Simulation summary

[r2SCAN meta-GGA] In7P6As (R3m), Pb atom occupying an In lattice site (Pb_{In}) (site 2 of 7), 1 out of 21: a-axis length = 4.217 Å, length of lattice vector c = 72.16 Å, average nearest-neighbor distance at the 4-coordinate dopant site = 2.697 Å, per-atom volume change ΔV/V_0 = 1.282 %
[GW (G₀W₀@r2SCAN)] Hf3SnO8 (P-43m): computed energy gap = 6.0 eV
[PET-OMat-S (machine-learned potential)] (1 1 0) SrNi4P2 surface (Cmmm), thickness t = 14.9 Å: specific surface energy = 1.2 J/m^2
[vdW-DF-cx] Ca2Mg3La (P4/mmm): DOS within ~0.4 eV of E_F = 0.935 states/eV per atom